Computed values

Formula & System & Functional & Remark & Energy relative to the bulk rutile (P42/mnm) phase and free HCl and H2O at 0 K [meV per cation] & Energy of the crystal that it was cut from relative to the bulk rutile (P42/mnm) phase [meV per cation] \\
\hline
free-standing slab model of the anatase (I41/amd) TiO2 (112) surface containing 6 cation layers & 1 O per face in a 29 Å² surface unit cell, each replaced with 2 Cl & r2SCAN+rVV10 & not checked against measurements; these methods wrongly put other TiO2 phases below rutile & 192.6 & -4.3 \\